According to r2SCAN, rhombohedral Mg₂Sn₃O₈ (space group R3̄m) has a shear modulus G of 68 GPa and an elastic modulus (E) of 174 GPa.
At the r2SCAN level, tetragonal Y₃O₃TeI (space group P4/nmm) shows a shear modulus G of 27 GPa and an elastic modulus (E) of 66 GPa.
According to r2SCAN, hexagonal SrAs₂O₆ (space group P6₃/mcm) has a shear modulus G of 63 GPa and an elastic modulus (E) of 161 GPa.
According to r2SCAN, LiCaB10 (space group Cmmm) has a shear modulus G of 84.5 GPa and an elastic modulus (E) of 213 GPa.
At the r2SCAN level, rhombohedral Ca₂Zr₃O₈ (space group R3̄m) shows a shear modulus G of 59 GPa and an elastic modulus (E) of 151 GPa.
According to r2SCAN, tetragonal Tl₂InAlP₄ (space group I4̄) has a shear modulus G of 34 GPa and an elastic modulus (E) of 88 GPa.
According to r2SCAN, tetragonal TlAgI₂ (space group I4/mcm) has a shear modulus G of 9 GPa and an elastic modulus (E) of 23 GPa.
At the r2SCAN level, tetragonal Ba₂SnO₄ (barium orthostannate) (space group P4/mmm) shows a shear modulus G of 63 GPa and an elastic modulus (E) of 159 GPa.
According to r2SCAN, CaAl2SiN4 (space group P21) has a shear modulus G of 90 GPa and an elastic modulus (E) of 230 GPa.
According to r2SCAN, Ba3AgCdS3F3 (space group C222) has a shear modulus G of 26 GPa and an elastic modulus (E) of 67 GPa.
According to r2SCAN, orthorhombic ZrCoSi (space group Pnma) has a shear modulus G of 96 GPa and an elastic modulus (E) of 241 GPa.
At the r²SCAN+U level, triclinic V₇SiO₂₀ (space group P1̄) shows a shear modulus G of 20 GPa.